Within HSE06 with spin–orbit coupling, holes in TaBO4 in I41/amd is found to have a Seebeck coefficient S at T = 300 K and doping concentration 1e+18 cm⁻³ of 630 μV/K, a Seebeck coefficient S at T = 300 K and doping concentration 1e+19 cm⁻³ of 432 μV/K, a Seebeck coefficient S at T = 300 K and doping concentration 1e+20 cm⁻³ of 237 μV/K and a Seebeck coefficient S at T = 300 K and doping concentration 1e+21 cm⁻³ of 73 μV/K.

Within HSE06 with spin–orbit coupling, p-type conduction in AgYSrSe2S in No. 63 is found to have a Seebeck coefficient S at T = 300 K and doping concentration 1e+18 cm⁻³ of 475 μV/K, a Seebeck coefficient S at T = 300 K and doping concentration 1e+19 cm⁻³ of 285 μV/K, a Seebeck coefficient S at T = 300 K and doping concentration 1e+20 cm⁻³ of 131 μV/K and a Seebeck coefficient S at T = 300 K and doping concentration 1e+21 cm⁻³ of 45 μV/K.

Electrons in InAl2N3 in Cc was studied in r²SCAN with spin–orbit coupling, where its Seebeck coefficient S at T = 300 K and doping concentration 1e+18 cm⁻³ equals -316 μV/K, its Seebeck coefficient S at T = 300 K and doping concentration 1e+19 cm⁻³ equals -138 μV/K and its Seebeck coefficient S at T = 300 K and doping concentration 1e+20 cm⁻³ equals -38 μV/K.

P-type conduction in MgAgAs-type NiErSb was studied in DFT-HSE06, where its Seebeck coefficient S at T = 300 K and doping concentration 1e+18 cm⁻³ equals 442 μV/K, its Seebeck coefficient S at T = 300 K and doping concentration 1e+19 cm⁻³ equals 248 μV/K, its Seebeck coefficient S at T = 300 K and doping concentration 1e+20 cm⁻³ equals 89 μV/K and its Seebeck coefficient S at T = 300 K and doping concentration 1e+21 cm⁻³ equals 23 μV/K.

Within r²SCAN with spin–orbit coupling, electrons in Sr3Lu4O9 in R32 is found to have a Seebeck coefficient S at T = 300 K and doping concentration 1e+18 cm⁻³ of -398 μV/K, a Seebeck coefficient S at T = 300 K and doping concentration 1e+19 cm⁻³ of -208 μV/K and a Seebeck coefficient S at T = 300 K and doping concentration 1e+20 cm⁻³ of -67 μV/K.

Within r²SCAN with spin–orbit coupling, p-type conduction in Mo3WS8 in No. 187 (remark: The undoped crystal's own electrons and holes change the coefficient by 10 μV/K or more up to 10¹⁸ per cm³ at 900 K, and the second set's often at heavier doping and lower temperature too. Those values hang on the gap, and on giving electrons and holes the same relaxation time. r2SCAN usually makes a gap too narrow) is found to have a Seebeck coefficient S at T = 300 K and doping concentration 1e+18 cm⁻³ of 453 μV/K, a Seebeck coefficient S at T = 300 K and doping concentration 1e+19 cm⁻³ of 257 μV/K, a Seebeck coefficient S at T = 300 K and doping concentration 1e+20 cm⁻³ of 90 μV/K and a Seebeck coefficient S at T = 300 K and doping concentration 1e+21 cm⁻³ of 34 μV/K.

Within HSE06 with spin–orbit coupling, p-type conduction in Ba3Ge2N2 in No. 11 is found to have a Seebeck coefficient S at T = 300 K and doping concentration 1e+18 cm⁻³ of -4 μV/K, a Seebeck coefficient S at T = 300 K and doping concentration 1e+19 cm⁻³ of -5 μV/K, a Seebeck coefficient S at T = 300 K and doping concentration 1e+20 cm⁻³ of -5 μV/K and a Seebeck coefficient S at T = 300 K and doping concentration 1e+21 cm⁻³ of -8 μV/K.

Within HSE06 with spin–orbit coupling, free carriers (electrons) in SrLiAs in No. 62 is found to have a Seebeck coefficient S at T = 300 K and doping concentration 1e+18 cm⁻³ of -440 μV/K, a Seebeck coefficient S at T = 300 K and doping concentration 1e+19 cm⁻³ of -249 μV/K, a Seebeck coefficient S at T = 300 K and doping concentration 1e+20 cm⁻³ of -116 μV/K and a Seebeck coefficient S at T = 300 K and doping concentration 1e+21 cm⁻³ of -45 μV/K.